Calculated properties

| crystal | space group | theory | result |
|---|---|---|---|
| C22H36MnN6O12 | P-1 | r2SCAN+rVV10 | stiffness matrix element C$_{24}$ -2.0 GPa; stiffness matrix element C$_{25}$ 1.0 GPa; stiffness matrix element C$_{26}$ 1.0 GPa; stiffness matrix element C$_{34}$ 2.5 GPa; stiffness matrix element C$_{35}$ 2.0 GPa; stiffness matrix element C$_{36}$ 0.5 GPa |
| orthorhombic Ti$_5$Nb | Amm2 | r2SCAN | plasma frequency 2.80 eV; Fermi velocity v$_F$ (rms) 2.27 ×10⁵ m/s; ρλ 15.2 ×10⁻¹⁶ Ω m²; lowest Drude plasma frequency 2.17 eV; maximum plasma frequency 3.55 eV; product of resistivity and electron mean free path along the most favourable axis 9.46 ×10⁻¹⁶ Ω m² |
| orthorhombic CrNiB$_3$ | Cmcm | r2SCAN | density of electronic states at ε$_F$ 0.28 per eV per atom |
| monoclinic Pd$_2$SnSi | P2$_1$/m | r2SCAN | plasma frequency 5.43 eV; Fermi velocity v$_F$ (rms) 8.25 ×10⁵ m/s; ρλ 14.3 ×10⁻¹⁶ Ω m²; lowest Drude plasma frequency 5.01 eV; maximum plasma frequency 5.97 eV; product of resistivity and electron mean free path along the most favourable axis 12.1 ×10⁻¹⁶ Ω m² |
| triclinic Ag$_2$Se$_2$O$_7$ | P$\bar{1}$ | r2SCAN | mean net atomic charge of Ag from Bader analysis 0.80 e; mean net atomic charge of Se from Bader analysis 2.86 e; mean net atomic charge of O from Bader analysis -1.05 e |
| monoclinic Ba$_2$SbAs | Cm | r2SCAN+rVV10 | atomic volume 36.3 Å^3/atom |
| triclinic C$_{16}$H$_{13}$NO$_3$ | P$\bar{1}$ | r2SCAN+rVV10 | conduction-band density-of-states effective mass 6.0 m0; effective density of states in the conduction band at 300 K 3.7e+20 per cm³; CB1–CB2 separation 0.23 eV; effective mass of holes 4.8 m0; hole DOS effective mass 4.0 m0; VB effective density of states at 300 K 2e+20 per cm³ |
| tetragonal MgPtTeO$_6$ | P4$_2$nm | r2SCAN | formation energy -1.40 eV per atom |
| trigonal KNaPaF$_6$ | P$\bar{3}$ | r2SCAN | atomic volume 14.7 Å^3/atom |
| Ni9Zn2Sb | P4/mmm | r2SCAN | mean net atomic charge of Ni from Bader analysis -0.11 e; mean net atomic charge of Zn from Bader analysis 0.32 e; mean net atomic charge of Sb from Bader analysis 0.36 e |
| orthorhombic Ti$_5$AuSn$_3$ | Ima2 | r2SCAN | net spin magnetic moment including spin–orbit interaction 0.75 μB per formula unit |
| monoclinic Mg$_3$Al$_{14}$O$_{24}$ | Cm | r2SCAN | conduction-band effective mass 0.41 m0 |
| rhombohedral CrSn$_3$(PO$_4$)$_6$ | R3 | r2SCAN shifted to the HSE06 gap | index of refraction at 589 nm for light polarized perpendicular to the c-axis 3.01; refractive index for 589 nm light polarised parallel to the c-axis 2.37 |
| triclinic C$_8$H$_{12}$ClNO$_6$ | P$\bar{1}$ | r2SCAN+rVV10 | atomic volume 8.7 Å^3/atom |
| orthorhombic Ba$_2$YSb$_2$ | Ibam | r2SCAN+rVV10 | largest sphere-integrated spin magnetic moment 0.29 μB |
| triclinic C$_{30}$H$_{32}$N$_2$O$_2$S$_2$Si$_2$ | P$\bar{1}$ | r2SCAN+rVV10 | occupation n_2p per C atom 2.9; centroid of the occupied C 2p PDOS (E$_{VBM}$ = 0) -5.01 eV; occupation n_2p per O atom 4.1; centroid of the occupied O 2p PDOS (E$_{VBM}$ = 0) -5.09 eV; occupation n_3p per S atom 3.7; centroid of the occupied S 3p PDOS (E$_{VBM}$ = 0) -4.13 eV |
| NiVO4 | C2/m | HSE06 | conduction-band effective mass 0.69 m0 |
| orthorhombic Y$_2$GaSi$_2$ | Immm | r2SCAN | product of resistivity and electron mean free path along the least favourable axis 26.7 ×10⁻¹⁶ Ω m² |
| orthorhombic CoNiPd$_2$As$_2$ | Ibam | r2SCAN | principal component of the electric field gradient at the cobalt site -0.86 ×10²¹ V/m²; Co-site field-gradient asymmetry parameter 0.01; Co quadrupolar coupling constant C$_Q$ (absolute value) 8.76 MHz; maximum cobalt nuclear quadrupole resonance (NQR) frequency 1.88 MHz; principal component of the electric field gradient at the nickel site -0.77 ×10²¹ V/m²; Ni-site field-gradient asymmetry parameter 0.50 |
| ZrRhAg2 | I4/mmm | r2SCAN | interband ε$_2$ averaged over 800–2500 nm 12 |
| Bi4V2O11 | Cm | r2SCAN | electron effective mass m$_e$* at 10° to [101] 1.9 m0; electron effective mass m$_e$* at 10° to [10$\bar{1}$] 3.1 m0; electron effective mass m$_e$* along the b direction 5.0 m0 |
| SrMnN3 | Cmcm | r2SCAN | unscreened free-electron (Drude) plasma energy 2.17 eV; smallest principal value of unscreened ħω_p 0.75 eV; lowest plasmon energy 10.34 eV; fraction of incident sunlight absorbed by an opaque specimen 55 %; T$_{vis}$ of a 10 nm film 35 %; spectral width of the indefinite-permittivity range 0.00 eV |
| monoclinic C$_7$H$_9$CuMo$_3$N$_5$O$_{10}$ | P2$_1$/m | r2SCAN+rVV10 shifted to the HSE06 gap | direct optical absorption onset E$_{onset}$ at 1 μm⁻¹ 3.03 eV; calculated E$_{onset}$ − E$_g$ 0.31 eV; direct optical absorption onset E$_{onset}$ at 10 μm⁻¹ 4.36 eV; direct-transition absorption coefficient α(589 nm) 0.00 per μm; maximum theoretical PV efficiency for a 0.5-micrometer-thick absorber (direct absorption only) 3.4 % |
| orthorhombic CuMg$_{14}$NiO$_{16}$ | Pmmm | r2SCAN+U | stiffness matrix element C$_{11}$ 309 GPa; stiffness matrix element C$_{12}$ 106 GPa; stiffness matrix element C$_{13}$ 102 GPa; stiffness matrix element C$_{22}$ 322 GPa; stiffness matrix element C$_{23}$ 98.6 GPa; stiffness matrix element C$_{33}$ 286 GPa |